| Crystal | System | Functional | Remark | Result |
|---|---|---|---|---|
| a stack of MoS2, WS2 and MoS2 (bottom to top) in AbA CaC AbA stacking | sites lettered from the bottom, anions in capitals, strained to a common lattice | HSE06 on r2SCAN+rVV10 geometries | not checked against measurements | share of the CBM partial charge density in layer 2 from the bottom 0.00 %; share of the CBM partial charge density in layer 3 from the bottom 50 % |
| TMIn precursor adsorbed on a bare (110)-oriented NiAl substrate | coverage 1.08 per nm², reacted: split into InC2H6 (on Al and Ni) and CH3 (on Al and Ni), 1 In-C bond opened | rev-vdW-DF2 | the same calculation in r2SCAN+rVV10 missed its lab check | reactive adsorption energy relative to the gas-phase molecule (negative = exothermic) -1.54 eV |
| unsupported 5-cation-layer (111) slab cleaved from ferroelectric o-Hf0.5Zr0.5O2 (Pca21) | polar axis c, Hf and Zr in alternate planes, with 1 × (O replaced by N on the positive face and O replaced by F on the negative face) per 45 Å² cell | r2SCAN+rVV10 | not checked against measurements | specific surface energy (mean of both faces, relative to the crystal and free HF and NH3 and H2O at 0 K) 1.68 J/m²; energy relative to the bulk monoclinic (P21/c) phase and free HF and NH3 and H2O at 0 K 514.7 meV per cation; relative energy of the parent bulk polymorph, referenced to bulk monoclinic P21/c 38.7 meV per cation; energy change from the bare film (per pair of charges put on the faces, taking up HF and NH3 and giving off H2O, negative if favorable) 0.101 eV; electron potential energy in vacuum outside the positive polar surface minus that outside the negative one -0.26 eV; change in ionization potential relative to the bare film (from the bulk VBM, averaged over both surfaces) -0.28 eV |
| surface reaction N2H4* + F* ⟶ NH2NH* + HF* on the N/Ti-terminated TiN(100) slab | - | RPBE//rev-vdW-DF2 | freeing the products takes more than this barrier; only an estimate, as no saddle converged; a reactant or product has no intact minimum | transition-state energy relative to the separately adsorbed reactants 1.27 eV |
| O⁺ fragment ion production via e⁻ + W(O)H → WH + O⁺ + 2e⁻ in the gas phase | - | B2GP-PLYP-D3(BJ)//ωB97X-D3(BJ) | not checked against measurements | thermodynamic energy threshold E_thr at 0 K 21.02 eV |
| reactant complex of the gas-phase oxidative addition Rh(acac) + N2H4 → Rh(acac)(NH2)2 | triplet; acac: acetylacetonate | ωB97M-V//ωB97X-D3(BJ) | not checked against measurements; a ground state's spin is unsure | 298 K enthalpy referenced to the isolated reactants -119.8 kJ mol⁻¹ |
| a-InGaZnO (In:Ga:Zn = 1:2:1) | O atom (of a hydroxyl; neighbours Ga at 1.87 Å (which has 4 O), In at 2.21 Å (6 O), Zn at 2.30 Å (5 O); H at 0.977 Å; 0.98 Å from the defect) at interstitial H (charge +1; as a hydroxyl; nearest metals Ga at 2.4 Å, Zn at 2.7 Å, In at 2.7 Å, Ga at 2.8 Å and In at 3.0 Å), spectral broadening 1 eV, measured ZnO peak used as the energy calibration standard | r2SCAN with a full core hole | such values missed their lab check; a learned potential made the glass | O K-edge absorption threshold (taken at a cross-section of 0.25 Mb) 534.27 eV; centroid energy of the O K-edge absorption spectrum between 528 and 548 eV 539.44 eV; position of the 1st of 2 absorption peaks at the O K edge 537.2 eV; O K-edge XAS peak position (peak 2 of 2) 541.5 eV |
| polar o-HfO2 with 6.25% of the cations replaced by Mn and 3.12% of the O sites left vacant as compensation | at zero stress, one Hf30Mn2O62 SQS realization, spatially uniform switching, roles of polar and spacer layers exchanged | LDA | the same calculation in r2SCAN+rVV10 missed its lab check; real films switch at far lower fields | ideal coercive field from the steepest point of the switching energy profile, forward 13.7 MV/cm; intrinsic coercive field for backward switching, from the steepest slope of the energy path 8.7 MV/cm |